| Crystal | Symmetry | Case | Method | Remark | Distance from the Au atom to its nearest neighbour, O (charge -4) [Å] | Displacement of the Au atom from the lattice site (charge -4) [Å] |
|---|---|---|---|---|---|---|
| cubic Y2O3 | Ia-3 | Au on Y's site, on the 24d site with 6 O neighbours at a mean 2.28 Å | DD-RSH-CAM | this charge state isn't settled | 2.47 | 1.34 |